First-principles data

Crystal & Space group & System & Functional & Remark & Result \\
\hline
cubic Ga$_{2}$CrMn (110) & Fm-3m, #225 & film 8.2 angstroms in thickness & LDA & - & net magnetic moment 1.15 μB/atom \\
LiMnAs & P4/nmm & (100) surface, 7.6 Å film & PBEsol & not the ground state & density of states within about 0.2 eV of the Fermi level 0.535 states/eV per atom; spin polarisation near the Fermi level -12.56 %; largest spin moment on one atom 2.869 μB \\
tetragonal Al$_{4}$CuPt (100) & I422, #97 & film 6.1 angstroms in thickness & MS2 & doubtful: it includes the strain energy of another functional's geometry & surface energy 1.61 J/m2 \\
trigonal Al$_{2}$GaPAs$_{2}$ & P3m1, #156 & ε$_{biaxial}$ = +1.5%, strain plane (0001) in the ordered-cell basis & HSE06 & - & theoretical widest gap near the Fermi level 1.703 eV; theoretical gap between filled and empty levels 1.703 eV \\
rhombohedral ordered InSe$_{0.5}$S$_{0.5}$ & R3m, #160 & two-dimensional (2D) nanosheet, 3-layer slab & r2SCAN+D3(BJ) & - & mean electron effective mass 0.19 m_e \\
trigonal Zn$_{2}$Cd$_{3}$BeS$_{6}$ & P3m1, #156 & point defect $\mathrm{Zn_{Cd}}^{0}$ (site 2 of 3), 36-atom supercell, referenced to the pure elements & PBEsol & - & formation energy -0.55 eV \\
In4SbP3 & P-43m & - & LDA & - & formation energy -0.14 eV/atom \\
zinc-blende ZnO (110) & - & film 9.8 angstroms in thickness & PBEsol+D3(BJ) & doubtful: it includes the strain energy of another functional's geometry & surface energy 1.26 J/m2 \\
tetragonal ordered Sn$_{0.25}$Si$_{0.25}$Ge$_{0.5}$ & P-4m2, #115 & point defect $\mathrm{Sb_{Sn}}$, x_Sb = 12.5% & LDA & - & lattice constant a 4.088 Å; lattice constant c 5.793 Å; mean distance from the doped site to its 4 nearest neighbours 2.630 Å; change in volume per atom 0.748 % \\
CoNiGe2Si2 & R3m & (11-20) surface, 5.8 Å film & r2SCAN & - & work function 4.85 eV \\
ε-TaN (10-10) & P-62m, #189 & film 16.5 angstroms in thickness & PBE & - & density of states within about 0.2 eV of the Fermi level 0.232 states/eV per atom \\
rhombohedral BiNaAsBr & R3m, #160 & two-dimensional (2D) nanosheet, 3-layer slab & SevenNet-0+D3(BJ) (machine-learned potential) & - & cleavage energy 0.91 J/m2 \\
Al5PSb3As & Cm & - & revPBE+D3(BJ) & doubtful: it includes the strain energy of another functional's geometry & energy of mixing from Al5PAs4 and Al5PSb4 in the Imm2 structure 9.897 meV/atom \\
trigonal In$_{6}$As$_{3}$SbP$_{2}$ (10-10) & P31m, #157 & film 19.3 angstroms in thickness & SevenNet-l3i5 (machine-learned potential) & - & surface energy 0.46 J/m2 \\
orthorhombic PbCs$_{2}$O$_{3}$ & Cmcm, #63 & - & SevenNet-0 (machine-learned potential) & - & volume 23.6 Å³/atom \\
cubic Ga$_{2}$IrLi (110) & Fm-3m, #225 & film 8.5 angstroms in thickness & r2SCAN & - & surface energy 1.07 J/m2 \\